First-principles data

bare MgO(100), F atom (bonded to 5 Mg of the surface) of reacted hexafluorobutadiene (split into C4F5 (on Mg and O) and F (on Mg)), coverage 0.71 per nm² by r2SCAN on r2SCAN+rVV10 geometries (remark: other products may be lower) => ground-state q_Bader(F) -0.93 e, net Bader charge of the core-ionized fluorine atom, core-hole charge included -0.10 e, number of electrons gained by the adsorbate on core-hole formation from Bader analysis, which overestimates the charge transfer 0.13